Compound & Case & Theory & Remark & Molecular layer thickness, taken as the vertical distance from the uncoated surface's top atom to the layer's top atom, H not counted [angstrom] \\
\hline
uncoated beta-Ga$_{2}$O$_{3}$(010) & ordered monolayer of the thiol C8H18S (R-SH → RS* + H*, R = octyl, H* on a surface anion), Γ = 1.46 molecules nm⁻², 1/cell & rev-vdW-DF2 & this kind of calculation missed its lab check & 3.7 \\
bare Pt(111) substrate & ordered monolayer of the carboxylic acid C12H24O3 (R-COOH → RCOO* + ½ H2, R = 11-hydroxyundecyl), Γ = 4.28 molecules nm⁻², 2/cell & rev-vdW-DF2 & this kind of calculation missed its lab check & 13.6 \\
clean GaN(10-10) surface & ordered monolayer of the thiol C6H6S (R-SH → RS* + H*, R = phenyl, H* on a surface anion), Γ = 3.04 molecules nm⁻², 1/cell & rev-vdW-DF2 & this kind of calculation missed its lab check & 4.8 \\
α-quartz SiO2(0001) with 9.7 geminal silanols per nm² & ordered monolayer of the aminosilane C10H16F9NSi (O-H* + R-SiMe2(NMe2) → O-SiMe2R* + HNMe2, R = 1H,1H,2H,2H-perfluorohexyl), 2.44 molecules per nm², 2 per cell & rev-vdW-DF2 & this kind of calculation missed its lab check & 8.7 \\
Si(111), with one OH on each top Si atom & ordered monolayer of the silanetriol C8H20O3Si (O-H* + R-Si(OH)3 → O-Si(OH)2R* + H2O, R = octyl), 3.91 molecules per nm², 2 per cell & rev-vdW-DF2 & this kind of calculation missed its lab check; the silanes aren't cross-linked & 9.4 \\
clean TiC(100) surface & ordered monolayer of the thiol C4H10S (R-SH → RS* + ½ H2, R = butyl), Γ = 4.29 molecules nm⁻², 2/cell & rev-vdW-DF2 & this kind of calculation missed its lab check & 6.3 \\
bare Re(0001) substrate & ordered monolayer of the carboxylic acid C13H26O2 (R-COOH → RCOO* + ½ H2, R = dodecyl), Γ = 4.36 molecules nm⁻², 2/cell & rev-vdW-DF2 & this kind of calculation missed its lab check & 14.4 \\
clean AlN(10-10) surface & ordered monolayer of the carboxylic acid C12H24O2 (R-COOH → RCOO* + H*, R = undecyl, H* on a surface anion), Γ = 4.32 molecules nm⁻², 2/cell & rev-vdW-DF2 & this kind of calculation missed its lab check & 14.2 \\
uncoated beta-Mo$_{2}$N(001) & ordered monolayer of the amine C8H19N (R-NH2 → RNH2*, R = octyl), Γ = 3.69 molecules nm⁻², 2/cell & rev-vdW-DF2 & this kind of calculation missed its lab check; r2SCAN+rVV10's magnetism here may be an artefact & 8.2 \\
bare Ru(0001) substrate & ordered monolayer of the thiol C18H38S (R-SH → RS* + ½ H2, R = octadecyl), Γ = 5.29 molecules nm⁻², 1/cell & rev-vdW-DF2 & this kind of calculation missed its lab check & 25.0 \\
uncoated rutile-phase TiO$_{2}$(110) & ordered monolayer of the carboxylic acid C7HF5O2 (R-COOH → RCOO* + H*, R = pentafluorophenyl, H* on a surface anion), Γ = 2.61 molecules nm⁻², 1/cell & rev-vdW-DF2 & this kind of calculation missed its lab check; sensitive to the slab's thickness & 6.9 \\
bare Al(111) substrate & ordered monolayer of the alcohol C4H10O (R-OH → RO* + ½ H2, R = butyl), Γ = 3.63 molecules nm⁻², 1/cell & rev-vdW-DF2 & this kind of calculation missed its lab check & 5.1 \\
uncoated θ-TaN(0001) whose outermost layer is Ta & ordered monolayer of the amine C4H11N (R-NH2 → RNH2*, R = butyl), Γ = 3.84 molecules nm⁻², 2/cell & rev-vdW-DF2 & this kind of calculation missed its lab check & 5.8 \\
clean RuAl(110) surface & ordered monolayer of the carboxylic acid C7HF5O2 (R-COOH → RCOO* + ½ H2, R = pentafluorophenyl), Γ = 3.19 molecules nm⁻², 2/cell & rev-vdW-DF2 & this kind of calculation missed its lab check; r2SCAN+rVV10's magnetism here may be an artefact & 8.4 \\
bare Rh(111) & ordered monolayer of the amine C4H11N (R-NH2 → RNH2*, R = butyl), 4.02 molecules per nm², 1 per cell & rev-vdW-DF2 & this kind of calculation missed its lab check & 5.4 \\
bare MgO(100) & ordered monolayer of the carboxylic acid C7H6O2 (R-COOH → RCOO* + H*, R = phenyl, H* on a surface anion), 4.55 molecules per nm², 2 per cell & rev-vdW-DF2 & this kind of calculation missed its lab check & 6.9 \\
clean Cu$_{2}$O(111) surface & ordered monolayer of the carboxylic acid C7HF5O2 (R-COOH → RCOO* + H*, R = pentafluorophenyl, H* on a surface anion), Γ = 3.23 molecules nm⁻², 2/cell & rev-vdW-DF2 & this kind of calculation missed its lab check; a non-stoichiometric surface may be more stable; includes a rearrangement of the surface & 6.6 \\
bare Au(111) substrate & ordered monolayer of the carboxylic acid C12H24O2 (R-COOH → RCOO* + ½ H2, R = undecyl), Γ = 3.92 molecules nm⁻², 2/cell & rev-vdW-DF2 & this kind of calculation missed its lab check; without the herringbone reconstruction & 12.5 \\
clean α-Al$_{2}$O$_{3}$(1-102) surface & ordered monolayer of the sulfonic acid C10H5F17O3S (R-SO3H → RSO3* + H*, R = 1H,1H,2H,2H-perfluorodecyl, H* on a surface anion), Γ = 2.74 molecules nm⁻², 2/cell & rev-vdW-DF2 & this kind of calculation missed its lab check & 12.0 \\
bare Ta(110) & ordered monolayer of the carboxylic acid C13H10O2 (R-COOH → RCOO* + ½ H2, R = biphenyl-4-yl), 3.72 molecules per nm², 2 per cell & rev-vdW-DF2 & this kind of calculation missed its lab check; a carboxylate has bent over, and binds through its carbon too & 9.5 \\
bare Ti(0001) substrate & ordered monolayer of the amine C10H6F17N (R-NH2 → RNH2*, R = 1H,1H,2H,2H-perfluorodecyl), Γ = 2.69 molecules nm⁻², 1/cell & rev-vdW-DF2 & this kind of calculation missed its lab check; r2SCAN+rVV10's magnetism here may be an artefact; without spin, though the layer may be magnetic & 11.7 \\
uncoated rutile-phase SnO$_{2}$(110) & ordered monolayer of the amine C10H6F17N (R-NH2 → RNH2*, R = 1H,1H,2H,2H-perfluorodecyl), Γ = 1.86 molecules nm⁻², 2/cell & rev-vdW-DF2 & this kind of calculation missed its lab check; sensitive to the slab's thickness & 8.1 \\
bare Ni(111) & ordered monolayer of the phosphonic acid C2H7O3P (R-PO(OH)2 → RPO3H* + ½ H2, R = ethyl), 3.85 molecules per nm², 1 per cell & rev-vdW-DF2 & this kind of calculation missed its lab check & 4.9 \\
bare CoSi2(111), ending in a Si-Co-Si trilayer & ordered monolayer of the thiol C12H26S (R-SH → RS* + ½ H2, R = dodecyl), Γ = 4.1 molecules nm⁻², 2/cell & rev-vdW-DF2 & this kind of calculation missed its lab check & 12.5 \\
bare tetragonal SrTiO3(001), SrO-ended & ordered monolayer of the amine C6H7N (R-NH2 → RNH2*, R = phenyl), 3.3 molecules per nm², 1 per cell & rev-vdW-DF2 & this kind of calculation missed its lab check & 5.0 \\
4H-SiC(0001), with one OH on each top Si atom & ordered monolayer of the silanetriol C11H26O3Si (O-H* + R-Si(OH)3 → O-Si(OH)2R* + H2O, R = undecyl), 4.07 molecules per nm², 1 per cell & rev-vdW-DF2 & this kind of calculation missed its lab check; on the hexagonally stacked one of this polytype's two terraces; the silanes aren't cross-linked & 12.1 \\
uncoated rutile-phase GeO$_{2}$(110) & ordered monolayer of the thiol C10H5F17S (R-SH → RS* + H*, R = 1H,1H,2H,2H-perfluorodecyl, H* on a surface anion), Γ = 3.74 molecules nm⁻², 2/cell & rev-vdW-DF2 & this kind of calculation missed its lab check; sensitive to the slab's thickness & 13.7 \\
bare wurtzite ZnO(10-10) & ordered monolayer of the alcohol C18H38O (R-OH → RO* + H*, R = octadecyl, H* on a surface anion), 3.98 molecules per nm², 2 per cell & rev-vdW-DF2 & this kind of calculation missed its lab check; protons moved, so the layer isn't quite the equation's product & 17.1 \\